| Compound | Symmetry | System | Functional | Remark | Defect formation energy at mid-gap [eV] |
|---|---|---|---|---|---|
| Bi2Mg2Ca | P-3m1, #164 | interstitial Bi (Bi_i), Δμ at the growth limit of lowest defect ΔHf | r²SCAN+rVV10 with HSE06 band edges | further charges may be stable | 2.78 |